First-principles data

formula & space group & functional & remark & result \\
\hline
triclinic In3AlGa2N6 & P1 & GW (G0W0 from HSE06) & - & median energy of the optical transitions 7.819 eV \\
Ge2Mg2SeS2Te & Cm & DFT-HSE06 & - & median energy of the optical transitions 3.984 eV; energy of mixing from Ge2Mg2S3Te and Ge2Mg2Se3Te in the Cm structure 6.206 meV/atom \\
BeHgPb2S4 & P-42m & DFT-PBEsol & - & median energy of the optical transitions 3.764 eV \\
Al6As5N & P31m & PBE0 & - & median energy of the optical transitions 5.947 eV \\
HfTi2S6 & C2/m & r2SCAN+D3(BJ) & - & median energy of the optical transitions 2.704 eV \\
orthorhombic ordered Zn0.25Cd0.75Se & Amm2 & DFT-r2SCAN & - & median energy of the optical transitions 5.304 eV; energy of mixing from ZnSe and CdSe in the P42/mnm structure 13.95 meV/atom \\
monoclinic Be2Si2SbAs3 & C2 & PBEsol0 & - & median energy of the optical transitions 5.539 eV \\
Cs2LiSb & Cmcm & PBE0 & - & median energy of the optical transitions 4.006 eV \\
rock-salt magnesium selenide & Fm-3m & DFT-HSE06 & - & median energy of the optical transitions 6.718 eV \\
monoclinic ordered Bi2Se0.5Te2.5 & P2/m & HSE06+D3 & - & median energy of the optical transitions 2.646 eV \\
monoclinic Hg3ZnCd2S3Se3 & Cm & DFT-r2SCAN & doubtful: the k-mesh, or the interpolation on it, may be too coarse & median energy of the optical transitions 4.353 eV \\
SiSbTe2S & P1 & rev-vdW-DF2 & - & median energy of the optical transitions 2.537 eV; energy of mixing from SiSbTe3 and SiSbS3 in the R-3 structure 15.58 meV/atom; hole mass (harmonic mean over directions) 0.572 m_e \\
ZrFe2Sn & Fm-3m & DFT-HSE06 & - & median energy of the optical transitions 4.104 eV \\
triclinic Fe2Si3Ge5As3P5 & P1 & DFT-PBEsol & - & median energy of the optical transitions 3.165 eV; energy of mixing from Fe2Si8As3P5 and Fe2Ge8As3P5 in the P1 structure 9.739 meV/atom \\
monoclinic Sn2CdMgPb2Se6 & C2 & r2SCANh & - & median energy of the optical transitions 3.365 eV \\
monoclinic TlHg2CsTe2Se2 & C2 & mTASK & - & median energy of the optical transitions 4.842 eV \\
tetragonal Ba2SiGeN4 & I-4 & TASK & - & median energy of the optical transitions 8.555 eV \\
triclinic TiAg2K2S4 & P1 & DFT-HSE06 & - & median energy of the optical transitions 5.970 eV \\
trigonal PbSi2C3 & P3m1 & v2-sregTM & - & median energy of the optical transitions 5.479 eV \\
monoclinic Sn2Ge2SeTe3 & Cm & DFT-HSE06 & - & median energy of the optical transitions 1.633 eV \\
triclinic Ga5AlN5P & P1 & DFT-PBEsol & - & median energy of the optical transitions 6.271 eV; energy of mixing from Al6N5P and Ga6N5P in the R3 structure 5.522 meV/atom \\
cubic magnesium telluride (MgTe) & Fm-3m & HSE06+BSE & - & median energy of the optical transitions 4.315 eV \\
monoclinic GaAlSeSTe & Cc & DFT-HSE06 & - & median energy of the optical transitions 6.395 eV; energy of mixing from Ga2SeSTe and Al2SeSTe in the Cc structure 7.693 meV/atom \\
monoclinic TiCuCsSe3 & P21/m & DFT-HSE06 & - & median energy of the optical transitions 4.049 eV \\